Formula; Space group; Method; Result
AgZn3Ga12; C2/m, #12; r2SCAN; "ε_2^inter(3 eV) 7.7; ε_2^inter(5 eV) 1.8"
CuPdPtSe4; Imma, #74; r2SCAN; "ε_2^inter(0.5 eV) 39; ε_2^inter(0.75 eV) 16; ε_2^inter(1 eV) 11; ε_2^inter(1.25 eV) 15; ε_2^inter(1.5 eV) 18; ε_2^inter(2 eV) 17"
Y4CuAu3; Pmm2, #25; r2SCAN; "ε_2^inter(0.5 eV) 78; ε_2^inter(0.75 eV) 52; ε_2^inter(1 eV) 40; ε_2^inter(1.25 eV) 33; ε_2^inter(1.5 eV) 20; ε_2^inter(2 eV) 12"
BaGaSn3; I4mm, #107; r2SCAN; "ε_2^inter(3 eV) 16; ε_2^inter(5 eV) 5.3"
SmCoGa5; P4/mmm, #123; r2SCAN; "ε_2^inter(0.5 eV) 32; ε_2^inter(0.75 eV) 31; ε_2^inter(1 eV) 29; ε_2^inter(1.25 eV) 25; ε_2^inter(1.5 eV) 24; ε_2^inter(2 eV) 24"
CeRhC2; P43, #78; r2SCAN; "ε_2^inter(0.5 eV) 17; ε_2^inter(0.75 eV) 8.1; ε_2^inter(1 eV) 7.5; ε_2^inter(1.25 eV) 10; ε_2^inter(1.5 eV) 12; ε_2^inter(2 eV) 18"
CaMg4Ag; Pmma, #51; r2SCAN; "ε_2^inter(0.5 eV) 102; ε_2^inter(0.75 eV) 44; ε_2^inter(1 eV) 26; ε_2^inter(1.25 eV) 24; ε_2^inter(1.5 eV) 26; ε_2^inter(2 eV) 15"
LaGaGe; P3m1, #156; r2SCAN; "ε_2^inter(0.5 eV) 62; ε_2^inter(0.75 eV) 42; ε_2^inter(1 eV) 29; ε_2^inter(1.25 eV) 25; ε_2^inter(1.5 eV) 22; ε_2^inter(2 eV) 18"
LuPdGa2; Cmcm, #63; r2SCAN; "ε_2^inter(3 eV) 11; ε_2^inter(5 eV) 9.7"
Ta2Ru5Rh; Pbam; r2SCAN; "ε_2^inter(0.5 eV) 103; ε_2^inter(0.75 eV) 60; ε_2^inter(1 eV) 51; ε_2^inter(1.25 eV) 36; ε_2^inter(1.5 eV) 23; ε_2^inter(2 eV) 22"
Au2ZnAl; Cm, #8; r2SCAN; "ε_2^inter(3 eV) 13; ε_2^inter(5 eV) 4.2"
PdAgSn; P4/nmm; r2SCAN; "ε_2^inter(3 eV) 9.6; ε_2^inter(5 eV) 6.6"